Calculated properties

We ran LAK on r2SCAN geometries on a Zn atom (bonded to 3 O; 3.44 Å from the defect) at an O vacancy holding two H (charge 0; as two H on metals; the missing O was bonded to 3 Ga; nearest metals Ga at 1.7 Å, Ga at 1.9 Å, Ga at 2.3 Å, Ga at 3.3 Å and Ga at 3.4 Å) in amorphous gallium zinc oxide with an atomic Ga:Zn ratio of 5:1 (remark: such values missed their lab check; a learned potential made the glass) and found that its ⁶⁷Zn quadrupolar coupling constant C_Q is 43.4 MHz.
We ran r2SCAN molecular dynamics on one impact of a neutral 5 eV F atom on bare Mo(110) (incident along the normal, on a line that passes 0.87 Å from Mo at the top and 0.84 Å from Mo 2.1 Å below the top, slab at 0 K, depths below the host's highest atom, negative above it) (remark: one trajectory, not a mean) and found that its lattice kinetic energy of the slab at time 1 fs is 0.00 eV, its lattice kinetic energy of the slab at time 8 fs is 0.01 eV, its lattice kinetic energy of the slab at time 14.5 fs is 0.03 eV, its lattice kinetic energy of the slab at time 21 fs is 0.47 eV, its lattice kinetic energy of the slab at time 23.7 fs is 1.53 eV and its lattice kinetic energy of the slab at time 32.1 fs is 2.70 eV.
We ran HSE06-D3(BJ)//r2SCAN+rVV10 on the etch step (*N)2(*NH)Si(CH3) + HCl(g) → (*N)2(*NH)SiCl + CH4(g) (HCl replacing CH3) on β-Si3N4(0001) with 6.0 NH2 and 6.0 NH per nm² (1.50 nm² cell) (remark: not checked against measurements; a proton is already shared or passed in the adsorbed state) and found that its binding energy of the reactant to the surface (negative if bound) is -1.05 eV.
We ran PBEsol ΔSCF on r2SCAN+rVV10 geometries on a surface Al atom (bonded to 3 O, and to C of the adsorbate; 0.1 Å below the adsorbate-free surface's top heavy atom) beside reacted ZnEt2 (split into C2H5Zn (on O) and C2H5 (on Al)) on bare amorphous Al2O3 (coverage 0.90 per nm²) (remark: its lab check passed, but had no case like this; one small patch, and a learned potential made the glass; its calibration, in a metal, may not carry over; other products may be lower) and found that its Al 2p3/2 binding energy (referenced to the vacuum level of the adsorbate-free surface, calibrated to one measured line) is 78.94 eV.
We ran HSE06 hybrid DFT on a regular O atom near the interface of amorphous Al2O3 on ZnO(11-20) (5.3 Å into the amorphous Al2O3 from interface 2, total charge +1, reaction: among the atoms of O-H, a step that breaks O-Al, Al-O, Al-O, Al-O and O-H and forms O-H, Al-O, Al-O, Al-O, Al-O and Al-O) (remark: one path at one site in one model; not checked against measurements) and found that its energy of the final state relative to the initial state is 1.24 eV.
We ran r2SCAN+rVV10 on the ligand transfer F* + SiF3Cl → Cl* + SiF4, which hands Cl to a top Zn atom (originally bonded to 4 F and 1 O) on fluorinated wurtzite ZnO(10-10) with 11.9 F/nm² (cell area 1.34 nm²) (remark: this method missed its lab check on barriers; a higher saddle may lie on the way; other bonds change too; the saddle covers only a later part of the step; the saddle may be that of another motion; the surface is metastable, as it has a lower form) and found that its Ea from an intermediate is 0.67 eV and its TS energy relative to separated reactants is -0.53 eV.
When a single layer of Ga2O3 adopting an α-In2Se3-type lattice (in a form with sixfold metals and the middle anion centred (AbCaB), on its own relaxed lattice) is calculated with r2SCAN meta-GGA (remark: not checked against measurements), the relative energy with respect to the polar structure is 81.55 meV per 5-atom cell.
When an O atom (bonded to 1 In and 2 Ga; 3.77 Å from the defect) at interstitial H (charge -1; as H on metal; nearest metals Ga at 1.5 Å, Ga at 3.0 Å, Ga at 3.0 Å, Ga at 3.2 Å and Ga at 3.3 Å) in amorphous indium gallium oxide with an atomic In:Ga ratio of 1:5 is calculated with LAK on r2SCAN geometries (remark: such values missed their lab check; a learned potential made the glass; usually not the lowest form at this charge), the ¹⁷O QCC (C_Q) is 4.99 MHz.
When an added O atom (bonded to 2 Si at 1.62 to 1.65 Å with an angle of 131°; 0.1 Å into the Si from the interface) at interstitial O (charge 0; 0.1 Å into the Si from the interface) in a stack of SiO2/Si(001) (biaxial strain: 1.5%, compressive) is calculated with HSE06 hybrid DFT (remark: one small model of the interface), the IAO-derived net atomic charge q(O) in the ground state is -0.90 e.
When SiF3N(CH3)2(ads) on the mixed Ni–Si termination of NiSi(010) (unit cell edges b < a < c) is calculated with detailed balance with unit sticking on rev-vdW-DF2 (remark: this method missed its lab check on binding energies), the desorption rate constant at 200 °C, log10(k/s⁻¹) is 12.4, the desorption rate constant at 300 °C, log10(k/s⁻¹) is 13.3 and the desorption rate constant at 400 °C, log10(k/s⁻¹) is 13.9.
We ran PBEsol on HSE06 geometries on W substituting for Hf complexed with a missing Hf atom in monoclinic HfO2 (No. 14) (charge -1, spin 1/2, about C1 symmetry, nucleus: W with 7 O at 1.75 to 2.30 Å, part of the defect, 3.67 Å from the atom with the most spin) (remark: transition-metal guests' couplings missed their lab check; this charge is never the stable one; the PAW potential made test molecules' isotropic parts too large; the isotropic part lacks core polarization) and found that its ¹⁸³W Fermi contact coupling a_iso is -1.02 MHz.
When the ligand transfer F* + Al(C2H5)3 → C2H5* + AlF(C2H5)2, which hands C2H5 to a top Al atom (originally bonded to 5 F) on 5-coordinate surface site on α-AlF3(01-12) (cell area 1.92 nm²) is calculated with RPBE//r2SCAN+rVV10 (remark: not checked against measurements; the product has a lower form), the net reaction energy including product desorption, relative to the separated reactants is 1.30 eV and the desorption energy (E_des) of the gas-phase product is 0.66 eV.